Calculated properties

With r2SCAN+rVV10, we obtain for monoclinic (P21/c) Hf0.25Zr0.75O2 with Ga on 6.25% of the cation sites and compensating vacancies on 1.56% of the O sites (stress-free, one quasi-random Zr23Hf7Ga2O63 cell) a monoclinic angle of 99.1 degrees and a volume per cation site of 34.73 Å³.
Calculations on subsurface N_i in Ru(10-10) (7 N* per cell, areal density 10.1 nm⁻², weakest-binding one moved to its minimum-energy site 2.15–4.3 Å under the surface, other N* staying adsorbed) with rev-vdW-DF2 yield a height of N above the clean surface's top atoms of -3.65 Å, a distance from N to the nearest Ru of 1.96 Å, a distance from N to the nearest other N of the layer of 4.53 Å and a Bader charge of N of -1.00 e.